Relaxed structures from a DFT study of an adlayer of chd on Ir(100)

They can include metastable forms and reference structures, such as a clean host or a free molecule. Learned potentials proposed many of the starting structures, and made any amorphous part.

A slab (C36H48Ir125), relaxed in rev-vdW-DF2 with the first 75 atoms held:
209
Lattice="13.643 0 0 0 13.643 0 0 0 27.5" pbc="T T F"
Ir 0 0 6
Ir 2.729 0 6
Ir 5.457 0 6
Ir 8.186 0 6
Ir 10.914 0 6
Ir 0 2.729 6
Ir 2.729 2.729 6
Ir 5.457 2.729 6
Ir 8.186 2.729 6
Ir 10.914 2.729 6
Ir 0 5.457 6
Ir 2.729 5.457 6
Ir 5.457 5.457 6
Ir 8.186 5.457 6
Ir 10.914 5.457 6
Ir 0 8.186 6
Ir 2.729 8.186 6
Ir 5.457 8.186 6
Ir 8.186 8.186 6
Ir 10.914 8.186 6
Ir 0 10.914 6
Ir 2.729 10.914 6
Ir 5.457 10.914 6
Ir 8.186 10.914 6
Ir 10.914 10.914 6
Ir 1.364 1.364 7.929
Ir 4.093 1.364 7.929
Ir 6.822 1.364 7.929
Ir 9.55 1.364 7.929
Ir 12.279 1.364 7.929
Ir 1.364 4.093 7.929
Ir 4.093 4.093 7.929
Ir 6.822 4.093 7.929
Ir 9.55 4.093 7.929
Ir 12.279 4.093 7.929
Ir 1.364 6.822 7.929
Ir 4.093 6.822 7.929
Ir 6.822 6.822 7.929
Ir 9.55 6.822 7.929
Ir 12.279 6.822 7.929
Ir 1.364 9.55 7.929
Ir 4.093 9.55 7.929
Ir 6.822 9.55 7.929
Ir 9.55 9.55 7.929
Ir 12.279 9.55 7.929
Ir 1.364 12.279 7.929
Ir 4.093 12.279 7.929
Ir 6.822 12.279 7.929
Ir 9.55 12.279 7.929
Ir 12.279 12.279 7.929
Ir 0 0 9.859
Ir 2.729 0 9.859
Ir 5.457 0 9.859
Ir 8.186 0 9.859
Ir 10.914 0 9.859
Ir 0 2.729 9.859
Ir 2.729 2.729 9.859
Ir 5.457 2.729 9.859
Ir 8.186 2.729 9.859
Ir 10.914 2.729 9.859
Ir 0 5.457 9.859
Ir 2.729 5.457 9.859
Ir 5.457 5.457 9.859
Ir 8.186 5.457 9.859
Ir 10.914 5.457 9.859
Ir 0 8.186 9.859
Ir 2.729 8.186 9.859
Ir 5.457 8.186 9.859
Ir 8.186 8.186 9.859
Ir 10.914 8.186 9.859
Ir 0 10.914 9.859
Ir 2.729 10.914 9.859
Ir 5.457 10.914 9.859
Ir 8.186 10.914 9.859
Ir 10.914 10.914 9.859
Ir 4.084 1.349 11.793
Ir 1.344 1.369 11.829
Ir 6.821 1.361 11.834
Ir 9.549 1.362 11.844
Ir 12.279 1.36 11.81
Ir 1.369 4.107 11.831
Ir 4.081 4.107 11.811
Ir 6.817 4.082 11.815
Ir 9.539 4.087 11.81
Ir 12.276 4.109 11.769
Ir 1.37 6.81 11.831
Ir 4.09 6.834 11.83
Ir 6.822 6.819 11.81
Ir 9.551 6.817 11.816
Ir 12.283 6.816 11.813
Ir 6.834 9.547 11.778
Ir 12.281 9.548 11.806
Ir 1.372 9.553 11.811
Ir 4.098 9.558 11.814
Ir 9.56 9.558 11.813
Ir 1.378 12.287 11.814
Ir 4.106 12.282 11.841
Ir 6.822 12.299 11.849
Ir 9.533 12.288 11.841
Ir 12.278 12.265 11.778
Ir 2.732 2.721 13.628
Ir 10.944 2.761 13.629
Ir 5.476 5.447 13.622
Ir 8.163 5.457 13.62
Ir 5.479 8.193 13.643
Ir 10.939 8.18 13.616
Ir 13.623 8.195 13.615
Ir 2.747 10.912 13.631
Ir 8.162 10.883 13.65
Ir 2.689 0.018 13.695
Ir 5.428 0.019 13.694
Ir 8.206 0.037 13.745
Ir 5.393 2.708 13.672
Ir 8.185 2.751 13.697
Ir 13.598 2.773 13.657
Ir 10.895 5.448 13.659
Ir 13.637 5.442 13.676
Ir 2.763 5.486 13.721
Ir 2.696 8.215 13.687
Ir 8.224 8.183 13.657
Ir 0.024 10.911 13.65
Ir 5.494 10.866 13.684
Ir 10.92 10.907 13.675
Ir 10.96 13.59 13.66
Ir 13.611 13.594 13.653
C 4.652 1.991 15.649
C 3.169 2.096 15.609
C 11.47 3.413 15.608
C 12.962 3.454 15.633
C 6.206 10.092 15.636
C 7.694 10.147 15.615
C 13.091 12.838 15.627
C 11.601 12.868 15.626
C 5.192 0.594 15.736
C 2.446 0.792 15.71
C 8.594 0.826 15.748
H 9.691 0.897 15.691
C 8.022 2.219 15.746
C 10.787 4.745 15.679
C 13.561 4.82 15.728
C 3.076 6.293 15.732
H 4.164 6.474 15.654
H 1.235 7.336 15.651
C 2.312 7.594 15.694
C 5.62 8.722 15.694
C 8.381 8.818 15.691
C 0.078 11.482 15.7
C 10.934 11.531 15.724
H 1.379 0.992 15.842
H 6.933 2.143 15.767
H 9.709 4.617 15.828
H 4.557 8.808 15.917
H 9.458 8.954 15.86
H 1.155 11.568 15.907
H 6.24 0.598 16.042
H 0.979 4.743 15.988
H 9.872 11.67 15.951
H 4.506 12.23 16.144
H 11.049 2.613 16.24
H 2.75 2.904 16.23
H 6.056 6.67 16.242
H 5.129 2.748 16.294
H 13.423 2.686 16.28
H 13.342 9.437 16.274
H 5.75 10.829 16.314
H 8.104 10.925 16.278
H 11.201 13.636 16.309
H 13.533 13.599 16.292
H 13.176 6.836 16.415
H 10.882 6.703 16.58
C 6.289 7.687 16.601
C 13.081 10.45 16.625
C 4.451 13.22 16.616
C 11.347 5.711 16.705
C 12.875 5.809 16.671
H 8.32 6.883 16.651
C 7.807 7.857 16.717
H 11.078 9.605 16.722
C 11.562 10.594 16.75
C 2.988 13.574 16.839
H 1.936 9.389 16.881
C 8.233 0.084 16.988
C 8.349 2.988 17.022
H 7.973 4.025 16.98
C 2.858 5.55 16.998
C 2.467 8.428 16.965
H 8.373 12.643 17.034
H 2.381 12.668 16.987
H 3.248 4.53 17.088
H 9.429 3.027 17.226
H 3.515 8.659 17.198
H 5.823 7.766 17.603
H 13.545 10.557 17.626
H 4.988 13.149 17.581
H 11.022 5.34 17.699
H 13.287 5.616 17.68
H 8.058 8.276 17.713
H 11.317 11.025 17.742
H 2.881 0.533 17.766
C 7.823 0.736 18.094
C 2.339 6.152 18.088
C 1.905 7.594 18.139
H 0.801 7.656 18.149
C 7.66 2.229 18.183
H 6.58 2.477 18.2
H 7.605 0.159 19
H 2.264 5.581 19.02
H 8.055 2.587 19.15
H 2.231 8.036 19.097

A slab (C48H64Ir125), relaxed in rev-vdW-DF2 with the first 75 atoms held:
237
Lattice="13.643 0 0 0 13.643 0 0 0 27.5" pbc="T T F"
Ir 0 0 6
Ir 2.729 0 6
Ir 5.457 0 6
Ir 8.186 0 6
Ir 10.914 0 6
Ir 0 2.729 6
Ir 2.729 2.729 6
Ir 5.457 2.729 6
Ir 8.186 2.729 6
Ir 10.914 2.729 6
Ir 0 5.457 6
Ir 2.729 5.457 6
Ir 5.457 5.457 6
Ir 8.186 5.457 6
Ir 10.914 5.457 6
Ir 0 8.186 6
Ir 2.729 8.186 6
Ir 5.457 8.186 6
Ir 8.186 8.186 6
Ir 10.914 8.186 6
Ir 0 10.914 6
Ir 2.729 10.914 6
Ir 5.457 10.914 6
Ir 8.186 10.914 6
Ir 10.914 10.914 6
Ir 1.364 1.364 7.929
Ir 4.093 1.364 7.929
Ir 6.822 1.364 7.929
Ir 9.55 1.364 7.929
Ir 12.279 1.364 7.929
Ir 1.364 4.093 7.929
Ir 4.093 4.093 7.929
Ir 6.822 4.093 7.929
Ir 9.55 4.093 7.929
Ir 12.279 4.093 7.929
Ir 1.364 6.822 7.929
Ir 4.093 6.822 7.929
Ir 6.822 6.822 7.929
Ir 9.55 6.822 7.929
Ir 12.279 6.822 7.929
Ir 1.364 9.55 7.929
Ir 4.093 9.55 7.929
Ir 6.822 9.55 7.929
Ir 9.55 9.55 7.929
Ir 12.279 9.55 7.929
Ir 1.364 12.279 7.929
Ir 4.093 12.279 7.929
Ir 6.822 12.279 7.929
Ir 9.55 12.279 7.929
Ir 12.279 12.279 7.929
Ir 0 0 9.859
Ir 2.729 0 9.859
Ir 5.457 0 9.859
Ir 8.186 0 9.859
Ir 10.914 0 9.859
Ir 0 2.729 9.859
Ir 2.729 2.729 9.859
Ir 5.457 2.729 9.859
Ir 8.186 2.729 9.859
Ir 10.914 2.729 9.859
Ir 0 5.457 9.859
Ir 2.729 5.457 9.859
Ir 5.457 5.457 9.859
Ir 8.186 5.457 9.859
Ir 10.914 5.457 9.859
Ir 0 8.186 9.859
Ir 2.729 8.186 9.859
Ir 5.457 8.186 9.859
Ir 8.186 8.186 9.859
Ir 10.914 8.186 9.859
Ir 0 10.914 9.859
Ir 2.729 10.914 9.859
Ir 5.457 10.914 9.859
Ir 8.186 10.914 9.859
Ir 10.914 10.914 9.859
Ir 4.099 1.347 11.794
Ir 1.363 1.356 11.787
Ir 6.805 1.381 11.817
Ir 9.545 1.363 11.822
Ir 12.283 1.379 11.824
Ir 1.364 4.102 11.842
Ir 4.089 4.106 11.8
Ir 6.829 4.082 11.783
Ir 9.573 4.079 11.831
Ir 12.29 4.077 11.85
Ir 4.067 6.823 11.839
Ir 6.827 6.841 11.774
Ir 9.579 6.835 11.839
Ir 12.279 6.824 11.831
Ir 1.373 9.545 11.81
Ir 6.819 9.533 11.836
Ir 9.556 9.534 11.845
Ir 12.274 9.55 11.806
Ir 1.37 12.276 11.786
Ir 4.103 12.265 11.82
Ir 6.805 12.275 11.765
Ir 9.555 12.284 11.784
Ir 12.275 12.289 11.781
Ir 1.379 6.809 11.855
Ir 4.098 9.532 11.862
Ir 2.757 2.693 13.617
Ir 5.478 2.725 13.638
Ir 5.502 5.485 13.591
Ir 8.166 5.473 13.603
Ir 13.629 8.184 13.626
Ir 0.006 10.937 13.587
Ir 8.171 10.954 13.604
Ir 10.933 10.97 13.64
Ir 2.737 13.627 13.599
Ir 8.151 13.611 13.62
Ir 10.941 13.623 13.607
Ir 5.47 -0.001 13.676
Ir 0.063 2.705 13.696
Ir 8.178 2.728 13.664
Ir 10.899 2.669 13.724
Ir 10.918 5.442 13.682
Ir 13.612 5.46 13.718
Ir 8.18 8.148 13.713
Ir 2.687 8.19 13.732
Ir 5.461 8.155 13.721
Ir 2.704 10.925 13.671
Ir 5.483 10.92 13.681
Ir 0.024 13.633 13.655
Ir 2.772 5.434 13.76
Ir 10.95 8.274 13.777
H 4.847 3.373 15.31
C 3.681 3.137 15.425
H 9.852 0.948 15.514
C 7.576 11.563 15.548
C 0.492 0.533 15.636
C 6.087 5.992 15.557
C 7.574 5.995 15.584
H 11.439 6.852 15.617
H 1 9.03 15.601
C 7.526 13.052 15.607
C 6.153 -0.001 15.711
H 1.607 0.473 15.692
C 0.079 1.973 15.718
C 10.113 2.017 15.69
H 12.618 2.01 15.696
C 8.852 2.836 15.67
H 9.151 3.893 15.683
C 3.052 4.481 15.712
C 12.886 5.322 15.728
C 11.447 5.742 15.701
C 5.456 7.332 15.743
C 8.209 7.337 15.74
C 2.115 8.926 15.683
C 2.71 10.303 15.682
C 11.328 10.638 15.668
H 12.443 10.598 15.735
C 6.252 10.9 15.696
H 1.967 4.308 15.827
C 10.789 9.246 15.785
H 9.69 9.301 15.753
H 6.395 9.832 15.806
H 3.802 10.189 15.78
H 6.238 1.067 15.943
H 12.894 4.244 15.915
H 4.379 7.214 15.885
H 9.281 7.208 15.914
H 5.654 5.197 16.183
H 7.977 5.204 16.233
H 8.359 11.122 16.181
H 4.09 1.229 16.294
H 4.159 12.985 16.256
H 8.284 13.513 16.259
C 3.617 2.167 16.577
H 6.923 3.039 16.742
H 13.543 7.138 16.657
H 2.329 12.226 16.741
H 0.114 12.321 16.704
H 11.01 12.566 16.665
C 5.178 12.944 16.669
H 2.563 1.953 16.781
C 7.927 2.608 16.804
C 13.598 6.054 16.849
H 7.911 9.204 16.831
C 2.209 11.142 16.799
C 10.84 11.494 16.826
C 13.553 13.394 16.793
H 12.465 13.516 16.777
H 1.017 5.781 16.897
C 7.602 8.149 16.884
C 5.548 11.495 16.905
C 0.49 2.58 17.018
C 3.547 5.028 17.012
H 9.687 5.202 17.023
C 10.761 5.389 16.972
C 6.077 8 16.971
C 2.386 8.296 17.041
H 9.758 11.368 16.967
H 11.668 1.48 17.15
C 10.752 2.071 17.075
H 0.632 3.653 17.128
H 2.087 7.25 17.083
C 11.184 8.673 17.107
H 3.441 6.086 17.236
H 5.581 8.944 17.232
H 4.675 10.922 17.245
H 11.017 3.099 17.349
H 11.082 7.611 17.311
H 3.458 8.362 17.286
H 5.157 13.496 17.629
H 6.288 11.433 17.731
H 5.835 7.307 17.804
H 8.065 7.764 17.814
C 8.343 2.001 17.929
H 5.324 2.509 17.905
C 4.245 2.752 17.854
C 1.708 10.574 17.912
C 4.061 4.235 17.973
C 0.466 0.315 18.119
H 9.76 0.394 18.07
C 9.749 1.502 18.109
C 0.594 1.812 18.12
C 11.463 5.408 18.122
H 0.521 8.801 18.055
C 1.59 9.09 18.098
C 11.51 9.47 18.145
C 11.535 10.972 18.098
H 12.579 11.329 18.143
C 12.928 5.722 18.21
H 1.469 13.527 18.317
H 3.803 2.255 18.738
H 13.441 4.864 18.685
H 1.379 11.21 18.741
H 7.651 1.883 18.771
H 4.367 4.696 18.919
H 13.081 6.565 18.91
H 11.039 11.378 19
H 13.479 13.629 18.966
H 10.103 1.757 19.124
H 0.842 2.29 19.075
H 10.946 5.192 19.065
H 1.935 8.811 19.111
H 11.718 9 19.113

A slab (C48H64Ir125), relaxed in rev-vdW-DF2 with the first 75 atoms held:
237
Lattice="13.643 0 0 0 13.643 0 0 0 27.5" pbc="T T F"
Ir 0 0 6
Ir 2.729 0 6
Ir 5.457 0 6
Ir 8.186 0 6
Ir 10.914 0 6
Ir 0 2.729 6
Ir 2.729 2.729 6
Ir 5.457 2.729 6
Ir 8.186 2.729 6
Ir 10.914 2.729 6
Ir 0 5.457 6
Ir 2.729 5.457 6
Ir 5.457 5.457 6
Ir 8.186 5.457 6
Ir 10.914 5.457 6
Ir 0 8.186 6
Ir 2.729 8.186 6
Ir 5.457 8.186 6
Ir 8.186 8.186 6
Ir 10.914 8.186 6
Ir 0 10.914 6
Ir 2.729 10.914 6
Ir 5.457 10.914 6
Ir 8.186 10.914 6
Ir 10.914 10.914 6
Ir 1.364 1.364 7.929
Ir 4.093 1.364 7.929
Ir 6.822 1.364 7.929
Ir 9.55 1.364 7.929
Ir 12.279 1.364 7.929
Ir 1.364 4.093 7.929
Ir 4.093 4.093 7.929
Ir 6.822 4.093 7.929
Ir 9.55 4.093 7.929
Ir 12.279 4.093 7.929
Ir 1.364 6.822 7.929
Ir 4.093 6.822 7.929
Ir 6.822 6.822 7.929
Ir 9.55 6.822 7.929
Ir 12.279 6.822 7.929
Ir 1.364 9.55 7.929
Ir 4.093 9.55 7.929
Ir 6.822 9.55 7.929
Ir 9.55 9.55 7.929
Ir 12.279 9.55 7.929
Ir 1.364 12.279 7.929
Ir 4.093 12.279 7.929
Ir 6.822 12.279 7.929
Ir 9.55 12.279 7.929
Ir 12.279 12.279 7.929
Ir 0 0 9.859
Ir 2.729 0 9.859
Ir 5.457 0 9.859
Ir 8.186 0 9.859
Ir 10.914 0 9.859
Ir 0 2.729 9.859
Ir 2.729 2.729 9.859
Ir 5.457 2.729 9.859
Ir 8.186 2.729 9.859
Ir 10.914 2.729 9.859
Ir 0 5.457 9.859
Ir 2.729 5.457 9.859
Ir 5.457 5.457 9.859
Ir 8.186 5.457 9.859
Ir 10.914 5.457 9.859
Ir 0 8.186 9.859
Ir 2.729 8.186 9.859
Ir 5.457 8.186 9.859
Ir 8.186 8.186 9.859
Ir 10.914 8.186 9.859
Ir 0 10.914 9.859
Ir 2.729 10.914 9.859
Ir 5.457 10.914 9.859
Ir 8.186 10.914 9.859
Ir 10.914 10.914 9.859
Ir 1.37 1.357 11.806
Ir 4.106 1.363 11.824
Ir 6.819 1.367 11.819
Ir 9.565 1.386 11.777
Ir 12.303 1.355 11.796
Ir 1.37 4.114 11.824
Ir 4.096 4.09 11.844
Ir 6.821 4.084 11.828
Ir 9.55 4.098 11.815
Ir 12.281 4.087 11.803
Ir 1.374 6.823 11.841
Ir 4.064 6.809 11.816
Ir 6.834 6.821 11.767
Ir 9.541 6.815 11.814
Ir 12.269 6.821 11.784
Ir 1.357 9.542 11.849
Ir 4.093 9.54 11.805
Ir 9.544 9.548 11.818
Ir 6.814 9.562 11.806
Ir 12.277 9.556 11.836
Ir 1.347 12.284 11.808
Ir 4.094 12.298 11.802
Ir 6.796 12.29 11.846
Ir 9.554 12.266 11.809
Ir 12.28 12.25 11.832
Ir 2.725 0.004 13.629
Ir 10.908 0.018 13.584
Ir 8.236 0.065 13.647
Ir 0.004 2.712 13.601
Ir 8.233 2.74 13.648
Ir 10.908 5.448 13.618
Ir 5.497 5.489 13.637
Ir 5.476 8.141 13.6
Ir 10.893 8.16 13.61
Ir 2.764 10.94 13.618
Ir 8.176 10.935 13.641
Ir 2.689 2.721 13.656
Ir 5.464 2.715 13.694
Ir 10.978 2.724 13.683
Ir 2.749 5.445 13.742
Ir 8.177 5.476 13.668
Ir 13.596 5.472 13.655
Ir 13.593 8.149 13.683
Ir 2.75 8.177 13.717
Ir 8.162 8.202 13.675
Ir 5.473 10.941 13.653
Ir 10.889 10.884 13.741
Ir 13.64 10.907 13.703
Ir 0.019 13.617 13.712
Ir 5.427 0.013 13.769
H 4.72 10.076 15.335
C 10.479 0.663 15.536
C 3.608 10.38 15.468
H 1.503 11.677 15.543
C 9.008 0.869 15.6
H 1.098 3.53 15.607
C 6.13 6.137 15.606
C 6.06 7.619 15.58
H 1.754 9.39 15.626
C 8.739 11.289 15.635
H 8.936 12.36 15.56
C 11.276 1.917 15.687
C 5.283 2.128 15.739
C 8.554 2.282 15.687
C 2.194 3.328 15.655
H 4.039 4.303 15.689
C 7.497 5.547 15.705
C 13.622 6.08 15.706
C 13.38 7.55 15.722
C 7.381 8.301 15.68
C 2.82 9.112 15.66
C 0.412 11.542 15.699
C 13.47 12.924 15.739
C 5.729 0.698 15.809
H 6.817 0.654 15.763
H 12.346 1.696 15.775
H 4.182 2.133 15.77
C 2.987 4.6 15.761
H 1.056 5.886 15.752
H 11.224 7.542 15.77
H 7.221 9.367 15.847
H 9.94 9.533 15.774
C 10.072 10.624 15.766
H 7.411 4.485 15.942
H 12.388 12.824 15.86
H 7.519 2.315 16.024
H 9.542 4.171 16.026
H 5.262 8.028 16.221
H 0.581 8.066 16.205
H 10.802 13.484 16.19
H 8.51 0.209 16.328
H 5.361 5.692 16.254
H 9.515 6.059 16.323
C 12.078 7.933 16.388
H 11.98 9.019 16.431
H 4.053 12.207 16.467
H 2.328 1.349 16.624
C 9.378 3.229 16.559
H 6.776 11.373 16.643
H 13.093 4.195 16.683
C 12.913 5.273 16.705
C 8.48 6.235 16.657
C 3.59 11.252 16.7
C 2.457 2.412 16.791
C 8.233 7.729 16.797
C 7.831 11.139 16.797
C 0.4 0.008 16.945
C 10.742 2.67 16.887
C 5.737 2.94 16.9
H 5.642 4.024 16.864
H 9.18 8.273 16.889
H 1.494 13.547 16.919
H 0.165 1.082 16.978
C 3.023 8.499 16.989
H 0.421 9.731 17.032
C 0.267 10.81 16.988
H 2.561 11.448 17.029
C 2.845 5.284 17.123
C 10.679 11.044 17.097
C 5.382 0.129 17.188
H 11.41 3.468 17.216
H 3.584 6.091 17.197
H 2.478 7.587 17.206
H 10.769 12.139 17.157
H 1.855 5.734 17.274
H 11.681 10.646 17.256
H 5.635 12.713 17.284
H 4.311 0.252 17.417
H 8.806 3.455 17.478
H 8.396 5.743 17.646
H 10.676 1.936 17.719
C 12.196 5.822 17.706
H 7.676 7.937 17.734
H 5.372 10.413 17.676
C 11.944 7.295 17.778
C 4.282 10.49 17.847
C 2.819 2.868 18.001
C 3.682 9.118 17.99
C 8.311 10.851 18.02
C 6.14 2.376 18.053
C 0.085 11.469 18.149
H 7.258 0.547 18.224
C 6.204 0.895 18.247
H 10.939 7.492 18.191
C 13.55 12.957 18.228
C 3.08 4.306 18.307
C 9.77 10.602 18.27
H 12.483 13.2 18.411
H 11.782 5.187 18.495
H 12.654 7.778 18.482
H 9.933 9.532 18.498
H 4.121 4.397 18.668
H 2.975 2.152 18.817
H 4.164 11.047 18.793
H 6.409 3.018 18.9
H 7.628 10.805 18.877
H 3.727 8.637 18.973
H 0.045 10.897 19.083
H 0.452 13.36 19.101
H 2.454 4.628 19.16
H 10.087 11.138 19.184
H 5.835 0.63 19.255

A slab (C48H64Ir125), relaxed in rev-vdW-DF2 with the first 75 atoms held:
237
Lattice="13.643 0 0 0 13.643 0 0 0 27.5" pbc="T T F"
Ir 0 0 6
Ir 2.729 0 6
Ir 5.457 0 6
Ir 8.186 0 6
Ir 10.914 0 6
Ir 0 2.729 6
Ir 2.729 2.729 6
Ir 5.457 2.729 6
Ir 8.186 2.729 6
Ir 10.914 2.729 6
Ir 0 5.457 6
Ir 2.729 5.457 6
Ir 5.457 5.457 6
Ir 8.186 5.457 6
Ir 10.914 5.457 6
Ir 0 8.186 6
Ir 2.729 8.186 6
Ir 5.457 8.186 6
Ir 8.186 8.186 6
Ir 10.914 8.186 6
Ir 0 10.914 6
Ir 2.729 10.914 6
Ir 5.457 10.914 6
Ir 8.186 10.914 6
Ir 10.914 10.914 6
Ir 1.364 1.364 7.929
Ir 4.093 1.364 7.929
Ir 6.822 1.364 7.929
Ir 9.55 1.364 7.929
Ir 12.279 1.364 7.929
Ir 1.364 4.093 7.929
Ir 4.093 4.093 7.929
Ir 6.822 4.093 7.929
Ir 9.55 4.093 7.929
Ir 12.279 4.093 7.929
Ir 1.364 6.822 7.929
Ir 4.093 6.822 7.929
Ir 6.822 6.822 7.929
Ir 9.55 6.822 7.929
Ir 12.279 6.822 7.929
Ir 1.364 9.55 7.929
Ir 4.093 9.55 7.929
Ir 6.822 9.55 7.929
Ir 9.55 9.55 7.929
Ir 12.279 9.55 7.929
Ir 1.364 12.279 7.929
Ir 4.093 12.279 7.929
Ir 6.822 12.279 7.929
Ir 9.55 12.279 7.929
Ir 12.279 12.279 7.929
Ir 0 0 9.859
Ir 2.729 0 9.859
Ir 5.457 0 9.859
Ir 8.186 0 9.859
Ir 10.914 0 9.859
Ir 0 2.729 9.859
Ir 2.729 2.729 9.859
Ir 5.457 2.729 9.859
Ir 8.186 2.729 9.859
Ir 10.914 2.729 9.859
Ir 0 5.457 9.859
Ir 2.729 5.457 9.859
Ir 5.457 5.457 9.859
Ir 8.186 5.457 9.859
Ir 10.914 5.457 9.859
Ir 0 8.186 9.859
Ir 2.729 8.186 9.859
Ir 5.457 8.186 9.859
Ir 8.186 8.186 9.859
Ir 10.914 8.186 9.859
Ir 0 10.914 9.859
Ir 2.729 10.914 9.859
Ir 5.457 10.914 9.859
Ir 8.186 10.914 9.859
Ir 10.914 10.914 9.859
Ir 1.363 1.348 11.785
Ir 4.104 1.339 11.797
Ir 6.808 1.387 11.826
Ir 9.55 1.378 11.824
Ir 12.28 1.383 11.826
Ir 1.363 4.095 11.834
Ir 4.092 4.103 11.798
Ir 6.835 4.082 11.79
Ir 9.576 4.09 11.844
Ir 1.383 6.806 11.844
Ir 4.072 6.815 11.832
Ir 6.826 6.838 11.771
Ir 9.581 6.84 11.846
Ir 12.281 6.831 11.834
Ir 1.369 9.541 11.802
Ir 6.815 9.536 11.829
Ir 12.271 9.55 11.808
Ir 1.374 12.271 11.786
Ir 4.101 12.264 11.817
Ir 6.802 12.282 11.765
Ir 9.553 12.279 11.784
Ir 12.274 12.286 11.777
Ir 12.283 4.077 11.864
Ir 4.091 9.527 11.855
Ir 9.547 9.544 11.852
Ir 2.753 2.686 13.601
Ir 5.477 2.728 13.642
Ir 5.505 5.484 13.594
Ir 8.168 5.481 13.613
Ir 13.628 8.182 13.63
Ir 0.002 10.935 13.582
Ir 5.476 10.927 13.649
Ir 8.151 10.958 13.627
Ir 10.936 10.974 13.64
Ir 0.022 13.623 13.642
Ir 2.74 13.616 13.604
Ir 8.165 13.614 13.597
Ir 10.935 13.628 13.602
Ir 5.462 0.002 13.711
Ir 0.067 2.69 13.701
Ir 8.181 2.736 13.691
Ir 10.895 2.689 13.74
Ir 10.938 5.483 13.71
Ir 13.638 5.453 13.693
Ir 2.688 8.169 13.712
Ir 5.453 8.155 13.714
Ir 8.162 8.156 13.701
Ir 2.691 10.903 13.674
Ir 2.776 5.423 13.759
Ir 10.934 8.273 13.767
H 4.852 3.324 15.322
C 3.677 3.1 15.402
H 9.931 0.984 15.478
C 0.464 0.472 15.635
C 6.075 5.999 15.562
C 7.561 6.027 15.592
C 2.026 8.827 15.647
H 0.9 8.916 15.551
C 7.484 11.597 15.577
C 7.597 13.088 15.561
C 6.267 0.121 15.733
H 1.576 0.396 15.714
C 0.058 1.912 15.721
H 12.598 1.951 15.671
C 10.097 2.061 15.745
C 8.815 2.847 15.724
C 3.056 4.444 15.707
C 12.96 5.219 15.693
C 11.59 5.824 15.713
C 5.418 7.331 15.733
C 8.166 7.382 15.729
H 9.604 9.353 15.68
C 2.615 10.205 15.668
C 11.272 10.649 15.678
C 6.105 11.043 15.678
H 6.372 1.202 15.83
H 9.114 3.901 15.763
H 12.837 4.129 15.756
H 1.976 4.258 15.84
H 11.736 6.91 15.753
C 10.698 9.267 15.76
H 3.696 10.062 15.82
H 12.38 10.59 15.78
H 4.343 7.196 15.872
H 9.24 7.278 15.897
H 6.161 9.979 15.888
H 4.17 11.884 16.14
H 3.972 1.145 16.217
H 5.651 5.197 16.185
H 7.995 5.253 16.242
H 8.217 11.091 16.219
H 8.405 13.458 16.218
C 3.564 2.111 16.531
C 5.139 11.753 16.625
H 2.499 1.964 16.738
H 7.81 9.278 16.739
H 2.185 12.123 16.722
H 0.002 12.258 16.676
H 10.934 12.575 16.689
H 10.723 4.253 16.85
H 1.168 5.801 16.794
C 7.541 8.219 16.845
C 2.068 11.038 16.773
C 10.749 11.503 16.823
C 13.486 13.338 16.775
H 12.404 13.507 16.754
C 7.921 2.62 16.941
H 6.994 3.209 16.854
C 10.846 5.334 16.938
C 0.09 5.699 16.864
H 9.662 11.386 16.919
C 0.438 2.504 17.037
C 3.574 4.963 17.012
H 9.844 5.778 17.03
C 6.023 8.027 16.95
C 2.281 8.211 17.014
C 5.621 13.139 16.967
H 7.646 1.566 17.054
C 10.716 2.027 17.097
H 2.032 7.155 17.06
C 11.015 8.681 17.092
H 11.693 1.57 17.233
H 0.531 3.579 17.182
H 5.5 8.961 17.204
H 3.494 6.021 17.256
H 10.873 7.621 17.267
H 3.342 8.328 17.286
H 4.803 0.085 17.396
H 4.973 11.141 17.532
H 6.413 13.098 17.745
H 5.298 2.385 17.84
C 4.225 2.652 17.81
H 5.807 7.341 17.796
H 8.021 7.896 17.79
H 0.362 8.661 17.935
C 1.527 10.463 17.862
C 4.077 4.14 17.953
C 13.109 5.892 18.038
C 1.418 8.977 18.037
C 0.412 0.223 18.108
C 0.54 1.72 18.13
C 11.39 10.957 18.113
C 10.063 2.406 18.217
C 8.693 3.011 18.215
C 11.651 5.608 18.248
C 11.324 9.456 18.15
H 12.441 11.29 18.192
H 8.766 4.114 18.302
H 1.413 13.424 18.294
H 3.781 2.155 18.693
H 1.16 11.094 18.679
H 11.194 6.427 18.832
H 4.402 4.575 18.905
H 11.562 4.715 18.899
H 0.046 6.2 18.916
H 10.877 11.372 19
H 13.427 13.527 18.952
H 0.757 2.193 19.095
H 8.13 2.681 19.106
H 1.718 8.697 19.063
H 11.484 8.973 19.122
H 10.562 2.266 19.182
